crystal; symmetry; method; result; experimental value
CsK3Na2Bi2; P3m1; r2SCAN+rVV10 shifted to the HSE06 gap; "refractive index at long wavelengths 2.83; electronic permittivity 7.99; refractive index at 589 nm 3.15; birefringence at long wavelengths 0.168; birefringence at 589 nm 0.133; onset of direct absorption at 1 per μm 0.66 eV"; -
KSbS2; No. 15; r2SCAN+rVV10 shifted to the HSE06 gap; "refractive index at long wavelengths 2.42; electronic permittivity 5.86; refractive index at 589 nm 2.67; birefringence at long wavelengths 0.540; birefringence at 589 nm 0.746; onset of direct absorption at 1 per μm 2.39 eV"; -
C16H24Mn2N2O10; No. 2; r2SCAN+rVV10 shifted to the HSE06 gap; "refractive index at long wavelengths 1.62; electronic permittivity 2.61; refractive index at 589 nm 1.63; birefringence at long wavelengths 0.145; birefringence at 589 nm 0.155; Abbe number 53"; -
Ce2N2Te; No. 139; r2SCAN shifted to the HSE06 gap; "refractive index at long wavelengths 3.46; electronic permittivity 11.9; refractive index at 589 nm 4.01; birefringence at long wavelengths 0.283; birefringence at 589 nm 0.145; onset of direct absorption at 1 per μm 1.53 eV"; -
Cs4CuAgAs2; C2/m; r2SCAN+rVV10 shifted to the HSE06 gap; "refractive index at long wavelengths 2.56; electronic permittivity 6.58; refractive index at 589 nm 3.20; birefringence at long wavelengths 0.317; birefringence at 589 nm 0.928; onset of direct absorption at 1 per μm 1.84 eV"; -
RbMnP3O9; No. 146; r2SCAN+U shifted to the HSE06 gap; "refractive index at long wavelengths 1.51; electronic permittivity 2.29; refractive index at 589 nm 1.53; birefringence at long wavelengths 0.016; birefringence at 589 nm 0.017; Abbe number 72"; -
NiGaAlO4; Imma; r2SCAN+U shifted to the HSE06 gap; "refractive index at long wavelengths 1.87; electronic permittivity 3.48; refractive index at 589 nm 1.89; birefringence at long wavelengths 0.004; birefringence at 589 nm 0.005; Abbe number 44"; -
LiTlTe2; No. 122; r2SCAN shifted to the HSE06 gap + spin-orbit coupling; "refractive index at long wavelengths 2.98; electronic permittivity 8.89; refractive index at 589 nm 3.55; birefringence at long wavelengths 0.012; birefringence at 589 nm 0.017; onset of direct absorption at 1 per μm 1.21 eV"; -
In2Se5; No. 87; r2SCAN+rVV10 shifted to the HSE06 gap; "refractive index at long wavelengths 3.16; electronic permittivity 10.0; refractive index at 589 nm 3.93; birefringence at long wavelengths 0.656; birefringence at 589 nm 1.207; onset of direct absorption at 1 per μm 2.15 eV"; -
Gd2W2O9; No. 63; r2SCAN shifted to the HSE06 gap; "refractive index at long wavelengths 2.26; electronic permittivity 5.09; refractive index at 589 nm 2.34; birefringence at long wavelengths 0.080; birefringence at 589 nm 0.097; Abbe number 21"; -
CaPb2As2O6; No. 12; r2SCAN shifted to the HSE06 gap; "refractive index at long wavelengths 2.23; electronic permittivity 4.97; refractive index at 589 nm 2.34; birefringence at long wavelengths 0.168; birefringence at 589 nm 0.220; Abbe number 13"; -
SrThS3; Pnma; r2SCAN+rVV10 shifted to the HSE06 gap; "refractive index at long wavelengths 2.45; electronic permittivity 5.98; refractive index at 589 nm 2.59; birefringence at long wavelengths 0.012; birefringence at 589 nm 0.002; Abbe number 13"; -
SrGdCuTeSe2; No. 63; r2SCAN+rVV10 shifted to the HSE06 gap; "refractive index at long wavelengths 2.64; electronic permittivity 6.99; refractive index at 589 nm 2.94; birefringence at long wavelengths 0.122; birefringence at 589 nm 0.185; onset of direct absorption at 1 per μm 2.36 eV"; -
ZnSn3(P2O7)2; No. 14; r2SCAN shifted to the HSE06 gap; "refractive index at long wavelengths 1.97; electronic permittivity 3.89; refractive index at 589 nm 2.11; birefringence at long wavelengths 0.260; birefringence at 589 nm 0.437; Abbe number 6.4"; -
Sc2Te3; P21/m; r2SCAN shifted to the HSE06 gap + spin-orbit coupling; "refractive index at long wavelengths 3.30; electronic permittivity 10.9; refractive index at 589 nm 3.82; birefringence at long wavelengths 0.220; birefringence at 589 nm 0.163; onset of direct absorption at 1 per μm 1.00 eV"; -
C12H19BiN2O4S; No. 7; r2SCAN+rVV10 shifted to the HSE06 gap; "refractive index at long wavelengths 1.69; electronic permittivity 2.86; refractive index at 589 nm 1.72; birefringence at long wavelengths 0.099; birefringence at 589 nm 0.113; Abbe number 30"; -
LaMnN3; No. 12; r2SCAN shifted to the HSE06 gap; "refractive index at long wavelengths 3.00; electronic permittivity 8.97; refractive index at 589 nm 3.54; birefringence at long wavelengths 0.988; birefringence at 589 nm 1.529; onset of direct absorption at 1 per μm 2.36 eV"; -
CsAuUS3; Cmcm; r2SCAN+rVV10 shifted to the HSE06 gap; "refractive index at long wavelengths 2.37; electronic permittivity 5.64; refractive index at 589 nm 2.58; birefringence at long wavelengths 0.338; birefringence at 589 nm 0.543; onset of direct absorption at 1 per μm 2.43 eV"; -
TlFeScCl6; No. 5; r2SCAN+U+rVV10 shifted to the HSE06 gap; "refractive index at long wavelengths 1.86; electronic permittivity 3.45; refractive index at 589 nm 1.91; birefringence at long wavelengths 0.017; birefringence at 589 nm 0.020; Abbe number 24"; -
TlSrTeI; No. 160; r2SCAN shifted to the HSE06 gap + spin-orbit coupling; "refractive index at long wavelengths 2.40; electronic permittivity 5.76; refractive index at 589 nm 2.64; birefringence at long wavelengths 0.009; birefringence at 589 nm 0.010; onset of direct absorption at 1 per μm 2.74 eV"; -
rhombohedral Sb2Te3; No. 166; r2SCAN+rVV10 shifted to the HSE06 gap; "refractive index at long wavelengths 6.20; electronic permittivity 38.4; refractive index at 589 nm 5.54; birefringence at long wavelengths 0.581; birefringence at 589 nm 2.151; onset of direct absorption at 1 per μm 0.59 eV"; refractive index = 9 (trigonal), electronic permittivity = 51 (in the basal plane, 300 K, infrared reflectance)
Pb4GdSb3O13; R3m; r2SCAN shifted to the HSE06 gap; "refractive index at long wavelengths 2.18; electronic permittivity 4.76; refractive index at 589 nm 2.26; birefringence at long wavelengths 0.001; birefringence at 589 nm 0.006; onset of direct absorption at 1 per μm 3.00 eV"; -
Tl2NiSnO6; No. 5; r2SCAN+U shifted to the HSE06 gap; "refractive index at long wavelengths 2.36; electronic permittivity 5.58; refractive index at 589 nm 2.61; birefringence at long wavelengths 0.172; birefringence at 589 nm 0.212; onset of direct absorption at 1 per μm 1.74 eV"; -
rhombohedral GeTe; -; r2SCAN+rVV10 shifted to the HSE06 gap; "refractive index at long wavelengths 5.77; electronic permittivity 33.3; refractive index at 589 nm 5.84; birefringence at long wavelengths 0.554; birefringence at 589 nm 0.500; onset of direct absorption at 1 per μm 0.98 eV"; refractive index = 6 (polycrystal, 298 K, zero-frequency limit, electronic part only), electronic permittivity = 35 (2e+20 carriers per cm³, p-type)